Computed values

ScGeTe4 (Cmc2_1, no. 36), 2D sheet, 2 layers
functional: rev-vdW-DF2
work function φ: 5.11 eV

Gd-Cu-Ga compound GdCuGa3 (I4mm, no. 107), (100) slab, 8.2 Å film
functional: HSE12
calculated bandgap: 0.00 eV

(010) ordered In0.6Al0.4As0.8Sb0.2 surface (Imm2, no. 44), 6.4 Å film
functional: HSEsol+SOC
ionisation energy: 5.08 eV

TeAsI (P2_1/m, no. 11), 2D sheet, 2 layers
functional: DFT-LDA
ionisation energy: 5.46 eV

tin oxide SnO2 (Pnma, no. 62), (100) slab, 9.2 Å film
functional: HSE06 hybrid DFT
ionisation energy: 7.98 eV
observed: SnO2 (P42/mnm): ionisation energy = 8.6 eV

(11-20) KNCO surface (R3m, no. 160), 12.5 Å film
functional: PET-OMAD-S (machine-learned potential)
surface energy per unit area: 0.17 J/m^2

ordered BaMg2In1.5Ga0.5 (P-4m2, no. 115)
functional: mBEEF
density of states within about 0.4 eV of the Fermi energy: 0.602 states/eV per atom

mercury zinc selenide HgZn5Se6 (P1, no. 1), neutral zinc vacancy (V_Zn) (site 1 of 5), 24-atom cell
functional: HSE06 hybrid DFT
remark: doubtful: the run may have ended in a false, metastable or unconverged electronic or spin state
calculated largest energy gap near the Fermi level: 1.729 eV

Sr-La-Ag compound SrLa5Ag6, slab model of the (010) surface, about 8 Å thick ({110} on the underlying cubic axes), with Au for the outermost Ag
functional: DFT (PBEsol)
mean NN distance: 3.130 Å
vertical distance between the top and bottom atoms: 5.487 Å
dNN between a substituted site and the rest of the film: 3.025 Å

Mg-Rh-Cu compound Mg3Rh2Cu (P4/mmm, no. 123), (110) slab, 8.9 Å film
functional: DFT (PBEsol)
surface energy per unit area: 1.54 J/m^2

Ge3AsP2 (C2/m), sheet, 1 layer
functional: sX-LDA
ionisation energy: 5.97 eV

Al4PAs3 (P3m1)
functional: HSE06 hybrid DFT
calculated bandgap: 2.34 eV